According to HSE06 ΔSCF on r2SCAN geometries, the C–Mg complex (C_Si–Mg_Si) in β-Si₃N₄ (space group P6₃/m) (charge 0, atom: N with 1 C at 1.32 Å, 1 Si at 1.73 Å and 1 Mg at 2.00 Å, 1.3 Å from the defect) (remark: such values missed their lab check) has a nitrogen 1s core-electron binding energy minus its value at the same site in the defect-free lattice of -0.17 eV and a N 1s binding energy minus its site-averaged value in the defect-free lattice of -0.07 eV.

According to PBEsol ΔSCF on r2SCAN+rVV10 geometries, an N atom (in C6H17HfN2O2; bonded to 2 C and Hf; one of 2 alike) of the adsorbed product of the step O-Hf(NEtMe)3* + H2O2 → O-Hf(NEtMe)2(OOH)* + HNEtMe (earlier: Hf(NEtMe)4 binds at O-H and loses NEtMe as HNEtMe) on α-cristobalite SiO₂(101) surface with 4.9 single silanol groups per nm² (coverage = 0.61/nm2) (remark: not checked against measurements; the product may have lower forms) has an EB(N 1s) − EB(N 1s of N bonded to 2 C and one Hf in gaseous TEMAH) of 0.07 eV.